We ran hybrid DFT (HSE06) on cubic Ba2TiPoO6 (space group Fm-3m) and found that its calculated least direct gap is 3.37 eV, its calculated band gap with spin-orbit coupling is 2.55 eV and its calculated least direct gap with spin-orbit coupling is 2.55 eV.
We ran DFT (r2SCAN) on tetragonal Ti2RuB2 (space group P4/mbm) and found that its plasma frequency is 2.20 eV, its rms Fermi velocity is 3.47 ×10⁵ m/s, its resistivity times mean free path is 41.5 ×10⁻¹⁶ Ω m², its lowest plasma frequency is 1.86 eV, its highest plasma frequency is 2.74 eV and its resistivity times mean free path along best axis is 33.8 ×10⁻¹⁶ Ω m².
We ran DFT (r2SCAN) on trigonal Rh3Sn2 (space group P-3m1) and found that its reflectance (450 nm) is 48 %, its reflectance (550 nm) is 52 %, its reflectance (633 nm) is 52 % and its reflectance (650 nm) is 52 %.
We ran DFT (r2SCAN) on tetragonal ScZr2SnC (space group P4/mmm) and found that its field gradient Vzz (Sc) is -9.84 ×10²¹ V/m², its field gradient's asymmetry (Sc) is 0.00, its quadrupole coupling size (Sc) is 52.3 MHz, its highest NQR line (Sc) is 11.2 MHz, its field gradient Vzz (Zr) is -25.5 ×10²¹ V/m² and its field gradient's asymmetry (Zr) is 0.21.